Formula; Symmetry; Case; Functional; Remark; Result; observed
WTaSTe3; -; sheet; LDA; -; electronic density of states near the Fermi level (within about 0.2 eV) 0.450 states/eV per atom; -
Sr3GeSe; P3m1; -; PBEsol; -; calculated band-gap energy 0.39 eV; -
trigonal Nb1 S3 Se2 Ta2 Te3 W1; P3m1, No. 156; -3% biaxial (0001) strain at constant perpendicular cell length; rVV10; -; "electronic density of states near the Fermi level (within about 0.4 eV) 0.691 states/eV per atom; average in-plane stress (tensile positive) -5.490 GPa"; -
rhombohedral ordered ZnSn0.5Si0.25Ge0.25O3; R3, No. 146; -; MACE-MPA-0 (machine-learned potential); -; formation enthalpy -1.78 eV atom⁻¹; -
monoclinic Ge1 N4 Sn2; P21/m, No. 11; strained +5.4% in shear between [100] and [010]; r2SCAN+D3(BJ); -; me* 0.15 mₑ; -
hexagonal Mn1 S1; P63/mmc, No. 194; pressure: 9 GPa; WC; -; magnetic moment per atom 0.00 μB/atom; -
monoclinic ordered NiGe0.25Si0.75; Pm, No. 6; strained +2.25% in shear between [001] and [100]; PET-OMat-S (machine-learned potential); -; "energy difference ΔE with respect to the unstrained lattice 2.285 meV/atom; stress in shear 2.611 GPa"; -
trigonal Ge1 Si1 Sn1; P3m1, No. 156; ε_[11-20] = -2%, uniaxial; GFN1-xTB (tight binding); -; "energy difference ΔE with respect to the unstrained lattice 2.219 meV/atom; uniaxial normal stress (compression negative) -1.313 GPa"; -
AlN; F-43m; +1.6% biaxial strain in the (001) plane; GW (G0W0 from PBE); -; calculated band-gap energy 4.44 eV; unstrained AlN (zinc blende, F-43m): band gap 5.34 eV (indirect)
orthorhombic Al6 Cu6 Lu1; Immm, No. 71; biaxially strained by +0.8% in the (001) plane; PET-OMat-S (machine-learned potential); -; atomic volume 14.6 A^3/atom; -
GeSb2Se4; I-4m2; -; LDA; doubtful: it includes the strain energy of another functional's geometry; formation enthalpy -0.14 eV atom⁻¹; -
Mo2SeTe3; -; sheet; PBEsol; -; "⟨dNN⟩ 2.613 Å; thickness d from the bottommost to the topmost atom 3.684 Å; lattice parameter a 3.434 Å; lattice parameter b 5.941 Å; mean bond length between the Mo site and its 6 nearest neighbours 2.660 Å"; -